DFT results

Formula  Symmetry  System  Functional  Result
ScTaB₂  Pmn2₁  (1 0 0) facet, 7.8 Å film  DFT-PBEsol  average nearest-neighbor distance ⟨d_NN⟩ 2.063 Å; film thickness t from the outermost nuclear positions 6.685 Å; shortest interatomic distance d_min 1.739 Å
InAlPAs  R3m  (11-20) surface, 6.2 Å film  DFT-PBE  average nearest-neighbor distance ⟨d_NN⟩ 2.452 Å; film thickness t from the outermost nuclear positions 4.891 Å; shortest interatomic distance d_min 2.359 Å
SiO₂  Pna2₁  (0 1 0) facet, 14.3 Å film  DFT-PBE  average nearest-neighbor distance ⟨d_NN⟩ 1.607 Å; film thickness t from the outermost nuclear positions 13.38 Å; shortest interatomic distance d_min 1.527 Å
ordered MoS₀.₅Se₁.₅  P2/m  two-dimensional crystal, 3 layers  PBE+D3(BJ)  average nearest-neighbor distance ⟨d_NN⟩ 2.463 Å; thickness between the outermost atoms 16.02 Å; average interlayer spacing 6.313 Å